Computed values

According to r²SCAN ΔSCF on r²SCAN+rVV10 geometries, an Al atom (bonded to 9 Cu of the surface) of the adsorbed product of the step AlMe* → Al* + Me* (earlier: AlMe3 monomer dissociates at its bond to Me, then the fragment gives Me to the face) on adsorbate-free Cu(111) (coverage 1.14 × 10¹⁴ cm⁻²) (remark: not checked against measurements; the product may have lower forms) has a core-level Al 2p3/2 binding-energy shift (relative to Al bonded to 3 C in gaseous AlMe3, after adding the adsorbate-free surface's work function) of -2.15 eV, an initial-state part of the Al 2p3/2 shift (relative to Al bonded to 3 C in gaseous AlMe3, after adding the adsorbate-free surface's work function) of 1.63 eV and a final-state (screening) part of the Al 2p3/2 shift (relative to Al bonded to 3 C in gaseous AlMe3, after adding the adsorbate-free surface's work function) of -3.78 eV. At the TASK on r²SCAN+rVV10 geometries level, a shorted capacitor of wurtzite Al0.86B0.14N (0001) between Ta(111) electrodes (8 cation planes thick, ordered alloy with zigzag chains of the rarer cation, bcc Ta strained to fit the film, single domain) (remark: the same calculation in HSE06 missed its lab check; an electrode reconstructed; an interface reacted) shows an electron Schottky barrier height with polarization pointing away from the interface of 2.94 eV, an electron barrier height for polarization directed toward the interface of 2.57 eV, a depth of the valence-band maximum below the electrode Fermi level (P away from the interface) of 3.16 eV and a hole injection barrier at the electrode to which the polarization points of 3.53 eV. At the r²SCAN with semicore states level, a Zn atom (bonded to 4 O at 1.92 to 2.02 Å) in non-crystalline In–Ga–Zn oxide with [In]:[Ga]:[Zn] = 3:1:1 (melt-quench model no. 6, without defects) (remark: such values missed their lab check; a learned potential made the glass) shows a ⁶⁷Zn quadrupolar coupling constant C_Q of -14.3 MHz. According to ωB97X-D3(BJ), the RC of Mo(CH2CHCHCH2)2 + N2O -> MoO(CH2CHCHCH2)2 + N2 (gas-phase oxygen transfer) (triplet spin state) has a scissile N–O bond distance of 1.33 Å, a Mayer bond order of the N–O bond broken in the reaction of 1.10, a r_Mo–O (bond formed during the reaction) of 2.16 Å and a Mo-O MBO (bond formed on reaction) of 0.49.